## monoclinic hafnium dioxide, Co interstitial, charge 0, spin 1/2, about C1 symmetry, nucleus: Hf with 7 O at 2.10 to 2.26 Å and 1 Co at 2.75 Å, 2.75 Å from the atom with the most spin
HSE06 hybrid DFT results
remark: hardly checked against measurements for such a metal; the orbital term is left out, and may be large; the isotropic part lacks core polarization
¹⁷⁷Hf principal hyperfine coupling constant (smallest in magnitude): 1.13 MHz
¹⁷⁷Hf HFC principal value Aii (second largest in magnitude): -1.89 MHz
principal component of A(¹⁷⁷Hf) with the largest absolute value: -14.0 MHz